Calculated properties

## Bi₂CsKSn₂ (space group P3m1)
r2SCAN+rVV10 results
quadrupole coupling size (K): 0.725 MHz
highest NQR line (K): 0.362 MHz

## BaInO₆Os (space group P312)
r²SCAN results
quadrupole coupling size (In): 86.2 MHz
highest NQR line (In): 14.3 MHz
field gradient Vzz (O): 5.58 ×10²¹ V/m²
field gradient's asymmetry (O): 0.73
quadrupole coupling size (O): 3.45 MHz
highest NQR line (O): 0.955 MHz

## Ba₃Ge₂O₈Sr (space group P3̄m1)
r²SCAN results
quadrupole coupling size (Ge): 23.2 MHz
highest NQR line (Ge): 3.87 MHz

## As₂Ni₂Sr (space group I4/mmm)
r²SCAN results
quadrupole coupling size (Ni): 4.99 MHz
highest NQR line (Ni): 2.50 MHz
field gradient Vzz (As): 8.20 ×10²¹ V/m²
field gradient's asymmetry (As): 0.00
quadrupole coupling size (As): 61.7 MHz
highest NQR line (As): 30.8 MHz

## CsNpO₆Ta (space group Imma)
r2SCAN+U results
quadrupole coupling size (Ta): 1600 MHz
highest NQR line (Ta): 343 MHz

## Ta2Ni9Al (space group P4/mmm)
r²SCAN results
quadrupole coupling size (Al): 0.236 MHz
highest NQR line (Al): 0.071 MHz

## GaI₃K₂ (space group Immm)
r2SCAN+rVV10 results
quadrupole coupling size (Ga): 1.98 MHz
highest NQR line (Ga): 1.09 MHz

## PdZnAl4 (space group I41/amd)
r²SCAN results
quadrupole coupling size (Zn): 0.807 MHz
highest NQR line (Zn): 0.242 MHz
field gradient Vzz (Al): -1.05 ×10²¹ V/m²
field gradient's asymmetry (Al): 0.94
quadrupole coupling size (Al): 3.73 MHz
highest NQR line (Al): 0.995 MHz